Calculated properties

GaMe2(OiPr) adsorbed on bare Cu(111), coverage 0.67 per nm², intact by r2SCAN+rVV10 => shortest bond from adsorbate Ga to surface Cu 2.61 Å, shortest bond from adsorbate O to surface Cu 1.96 Å, largest change in Ga-O bond length on adsorption 0.162 Å, largest change in Ga-C bond length on adsorption 0.038 Å, largest change in C-O bond length on adsorption 0.010 Å